First-principles data

r2SCAN predicts that Fe4Zn3 [I4/mmm, tetragonal] has a plasma frequency of 4.45 eV, a rms Fermi velocity of 4.17 ×10⁵ m/s, a resistivity times mean free path of 11.5 ×10⁻¹⁶ Ω m², a lowest plasma frequency of 2.10 eV, a highest plasma frequency of 5.25 eV and a resistivity times mean free path along best axis of 8.38 ×10⁻¹⁶ Ω m². r2SCAN gives La4Ag2ZnAl [R-3m] a plasma frequency of 3.15 eV, a rms Fermi velocity of 3.39 ×10⁵ m/s, a resistivity times mean free path of 19.2 ×10⁻¹⁶ Ω m², a lowest plasma frequency of 3.13 eV, a highest plasma frequency of 3.15 eV and a resistivity times mean free path along best axis of 19.0 ×10⁻¹⁶ Ω m². r2SCAN predicts that YInGa2 [P4/mmm, tetragonal] has a plasma frequency of 6.39 eV, a rms Fermi velocity of 9.49 ×10⁵ m/s, a resistivity times mean free path of 12.3 ×10⁻¹⁶ Ω m², a lowest plasma frequency of 5.94 eV, a highest plasma frequency of 7.21 eV and a resistivity times mean free path along best axis of 9.76 ×10⁻¹⁶ Ω m². r2SCAN gives YPt4Au [F-43m, cubic] a plasma frequency of 5.32 eV, a rms Fermi velocity of 6.67 ×10⁵ m/s and a resistivity times mean free path of 11.9 ×10⁻¹⁶ Ω m². r²SCAN+U gives CrAm2TaO6 [C2/m] a plasma frequency of 0.44 eV, a rms Fermi velocity of 1.24 ×10⁵ m/s, a resistivity times mean free path of 415 ×10⁻¹⁶ Ω m², a lowest plasma frequency of 0.39 eV, a highest plasma frequency of 0.49 eV and a resistivity times mean free path along best axis of 336 ×10⁻¹⁶ Ω m². r2SCAN gives Y2FeIn [P4/mmm, tetragonal] a plasma frequency of 3.81 eV, a rms Fermi velocity of 4.30 ×10⁵ m/s, a resistivity times mean free path of 17.9 ×10⁻¹⁶ Ω m², a lowest plasma frequency of 2.99 eV, a highest plasma frequency of 4.16 eV and a resistivity times mean free path along best axis of 14.8 ×10⁻¹⁶ Ω m². r2SCAN gives Zr2Rh3Ir3 [Pmmm, orthorhombic] a plasma frequency of 5.91 eV, a rms Fermi velocity of 5.49 ×10⁵ m/s, a resistivity times mean free path of 8.29 ×10⁻¹⁶ Ω m², a lowest plasma frequency of 5.20 eV, a highest plasma frequency of 6.39 eV and a resistivity times mean free path along best axis of 7.25 ×10⁻¹⁶ Ω m². r2SCAN predicts that La2Y3S4 [C2/m, monoclinic] has a plasma frequency of 3.54 eV, a rms Fermi velocity of 4.78 ×10⁵ m/s, a resistivity times mean free path of 20.1 ×10⁻¹⁶ Ω m², a lowest plasma frequency of 2.98 eV, a highest plasma frequency of 4.08 eV and a resistivity times mean free path along best axis of 16.0 ×10⁻¹⁶ Ω m². r2SCAN gives BiAlSbO6 [P-31c, trigonal] a plasma frequency of 2.56 eV, a rms Fermi velocity of 3.55 ×10⁵ m/s, a resistivity times mean free path of 28.3 ×10⁻¹⁶ Ω m², a lowest plasma frequency of 2.33 eV, a highest plasma frequency of 2.97 eV and a resistivity times mean free path along best axis of 22.4 ×10⁻¹⁶ Ω m². r2SCAN gives BaTi2P2O [P4/mmm, tetragonal] a plasma frequency of 1.01 eV, a rms Fermi velocity of 1.86 ×10⁵ m/s, a resistivity times mean free path of 99.4 ×10⁻¹⁶ Ω m², a lowest plasma frequency of 0.73 eV, a highest plasma frequency of 1.13 eV and a resistivity times mean free path along best axis of 84.3 ×10⁻¹⁶ Ω m². r2SCAN predicts that Ta6Cu8Be15 [Fm-3m, cubic] has a plasma frequency of 1.33 eV, a rms Fermi velocity of 2.23 ×10⁵ m/s and a resistivity times mean free path of 71.0 ×10⁻¹⁶ Ω m². r2SCAN gives Sc2Mg3Zn2 [Cmmm, orthorhombic] a plasma frequency of 3.14 eV, a rms Fermi velocity of 3.64 ×10⁵ m/s, a resistivity times mean free path of 20.6 ×10⁻¹⁶ Ω m², a lowest plasma frequency of 2.06 eV, a highest plasma frequency of 3.97 eV and a resistivity times mean free path along best axis of 14.2 ×10⁻¹⁶ Ω m². r2SCAN gives MnCu3Au3 [P63/m, hexagonal] a plasma frequency of 5.04 eV, a rms Fermi velocity of 6.92 ×10⁵ m/s, a resistivity times mean free path of 14.0 ×10⁻¹⁶ Ω m², a lowest plasma frequency of 4.65 eV, a highest plasma frequency of 5.72 eV and a resistivity times mean free path along best axis of 11.2 ×10⁻¹⁶ Ω m². r2SCAN gives Li4Cd2Sn [R-3m, rhombohedral] a plasma frequency of 5.01 eV, a rms Fermi velocity of 9.04 ×10⁵ m/s, a resistivity times mean free path of 18.4 ×10⁻¹⁶ Ω m², a lowest plasma frequency of 3.80 eV, a highest plasma frequency of 5.52 eV and a resistivity times mean free path along best axis of 15.3 ×10⁻¹⁶ Ω m². r2SCAN predicts that La3Ag5 [Fdd2, orthorhombic] has a plasma frequency of 2.06 eV, a rms Fermi velocity of 2.33 ×10⁵ m/s, a resistivity times mean free path of 29.5 ×10⁻¹⁶ Ω m², a lowest plasma frequency of 1.93 eV, a highest plasma frequency of 2.15 eV and a resistivity times mean free path along best axis of 27.8 ×10⁻¹⁶ Ω m². r²SCAN+rVV10 gives RbBeTiTe3 [P21/m, monoclinic] a plasma frequency of 0.34 eV, a rms Fermi velocity of 1.20 ×10⁵ m/s, a resistivity times mean free path of 603 ×10⁻¹⁶ Ω m², a lowest plasma frequency of 0.10 eV, a highest plasma frequency of 0.54 eV and a resistivity times mean free path along best axis of 285 ×10⁻¹⁶ Ω m².